Calculated properties

DFT-r2SCAN gives Al$_{5}$N$_{2}$Sb$_{3}$ (#44) a N(E) within ~0.4 eV of E$_{F}$ of 0.146 states/eV per atom and a frequency of the highest optical mode at Γ in the computed cell of 667.2 1/cm. BEEF-vdW gives Mo$_{2}$RuIr$_{5}$Al$_{4}$ (#139) (+0.8% uniaxial strain along [100]) a N(E) within ~0.4 eV of E$_{F}$ of 0.327 states/eV per atom. DFT-PBEsol gives SrAuBi (#216) a N(E) within ~0.4 eV of E$_{F}$ of 0.153 states/eV per atom. DFT-r2SCAN gives Yb2AgRu3Si4 (C222) a N(E) within ~0.4 eV of E$_{F}$ of 2.344 states/eV per atom, a frequency of the highest optical mode at Γ in the computed cell of 427.1 1/cm and a formation energy referenced to the I4/mmm phases of YbRu$_{2}$Si$_{2}$ and YbAg$_{2}$Si$_{2}$ of 22.93 meV per atom. DFT-HSE06 predicts that Ca$_{2}$Ag (#140) has a N(E) within ~0.4 eV of E$_{F}$ of 0.612 states/eV per atom. DFT-HSE06 gives Ta5NbC2N4 (Amm2) a N(E) within ~0.4 eV of E$_{F}$ of 0.178 states/eV per atom. DFT-r2SCAN predicts that YHfP$_{2}$ (#12) has a N(E) within ~0.4 eV of E$_{F}$ of 0.332 states/eV per atom. DFT-HSE06 gives Sr2LaFeRu2O9 (P-3m1) a N(E) within ~0.4 eV of E$_{F}$ of 0.113 states/eV per atom, a degree of spin polarisation around E$_{F}$ of -100 % and a maximum local spin moment of 4.061 μ_B. rev-vdW-DF2 predicts that ordered Ba$_{0.75}$Sr$_{0.25}$CuSb (#12) has a N(E) within ~0.4 eV of E$_{F}$ of 0.230 states/eV per atom. DFT-PBEsol gives ZrSc$_{7}$Bi$_{4}$ (#121) a N(E) within ~0.4 eV of E$_{F}$ of 0.891 states/eV per atom, a VRH shear modulus G of 35.56 GPa, a VRH Young's modulus of 91.93 GPa, an elastic modulus C$_{11}$ of 138.8 GPa, an elastic modulus C$_{12}$ of 27.29 GPa and an elastic modulus C$_{13}$ of 44.80 GPa. PBEsol+U gives EuMg2Ag (Cmcm) a N(E) within ~0.4 eV of E$_{F}$ of 0.536 states/eV per atom, a degree of spin polarisation around E$_{F}$ of 4.06 % and a maximum local spin moment of 6.772 μ_B. DFT-r2SCAN gives Nb$_{8}$Cu$_{3}$Ag (#107) a N(E) within ~0.4 eV of E$_{F}$ of 0.743 states/eV per atom, a VRH shear modulus G of 34.56 GPa, a VRH Young's modulus of 97.12 GPa, a frequency of the highest optical mode at Γ in the computed cell of 246.9 1/cm, a formation energy referenced to the P4/nmm phases of Nb$_{2}$Cu and Nb$_{2}$Ag of 14.88 meV per atom and a Poisson's ratio (Hill) of 0.405.